First-principles data

(100)-oriented CaRhGeSi₂ surface (space group I4mm), 8.3 Å thick film by SCAN+rVV10 -> WF 4.08 eV
(100)-oriented YbAg₂Si₂ surface (space group I4/mmm), 8.3 Å thick film by HSE06 hybrid DFT (remark: doubtful) -> WF 4.00 eV
(100)-oriented NbW₄ surface (space group C2/m), 19.4 Å thick film by DFT (PBEsol) -> WF 4.44 eV
(001)-oriented RhCu surface (space group I4₁/amd), 11.1 Å thick film by DFT-LDA -> WF 5.12 eV
(311)-oriented L12 Ni₃Fe surface, 6.3 Å thick film by r2SCAN meta-GGA -> WF 4.40 eV
(112̄0)-oriented ZrNbW₂N₄ surface (space group P6̄m2), 4.4 Å thick film by r2SCAN+SOC -> WF 3.85 eV
(112̄0)-oriented MoN₂ surface (space group P6̄m2), 5.8 Å thick film by HSE06 hybrid DFT -> WF 3.62 eV
(100)-oriented Ti₂Ni₂Sn surface (space group P4₂/mnm), 13.5 Å thick film by DFT-LDA -> WF 3.96 eV
(112̄0)-oriented BaMnPtO₆ surface (space group P312), 7.7 Å thick film by DFT (PBEsol) (remark: doubtful) -> WF 5.67 eV
(001)-oriented FeCoNi surface (space group Pnma), 11.2 Å thick film by r2SCAN meta-GGA (remark: doubtful: the cells may differ in a second way, such as a distortion that only some of them made, so their differences needn't come from the stated change) -> WF 4.03 eV
Ti2GeN (space group R-3m), (11-20) surface, 6.0 Å film by DFT (PBEsol) -> WF 3.63 eV
Zr2Al3, (110) film, about 9 Å thick ({210} on the underlying cubic axes), with Zn for the outermost Al by DFT-LDA -> WF 3.74 eV
(112̄0)-oriented SrGaSiH surface (space group P3m1), 6.2 Å thick film by r2SCAN meta-GGA -> WF 3.93 eV
(100)-oriented Mg₃Ir₂Cu surface (space group Cmmm), 8.6 Å thick film by HSE06 hybrid DFT -> WF 3.73 eV
(112̄0)-oriented RuCuZn₂ surface (space group R3̄m), 13.4 Å thick film by r2SCAN meta-GGA -> WF 4.16 eV
(100)-oriented Rh₂Pt surface (space group I4/mmm), 8.1 Å thick film by WC -> WF 4.67 eV
(101̄0)-oriented MgCu₅ surface (space group R32), 3.9 Å thick film by r2SCAN meta-GGA -> WF 3.94 eV
IrAl3 (space group Pnma), (110) surface, 7.8 Å film by DFT-LDA -> WF 4.51 eV
OsRuP4 (space group P2/m), (110) surface, 7.5 Å film by HLE17 -> WF 5.85 eV
(111)-oriented YbPb₃ surface (space group Pm3̄m), 11.1 Å thick film by TM -> WF 3.59 eV
ZrAu₂, (100)-oriented film, about 7 Å thick, with palladium in place of the outermost gold by BLYP -> WF 3.30 eV
(100)-oriented ZrMoN surface (space group P4/nmm), 6.4 Å thick film by HSE06 hybrid DFT -> WF 3.13 eV
IrRh2Zn (space group I4/mmm), (100) surface, 7.6 Å film by DFT-LDA -> WF 5.36 eV
L12 TiAl3 (space group Pm-3m), (111) surface, 11.4 Å film by rev-vdW-DF2 -> WF 4.50 eV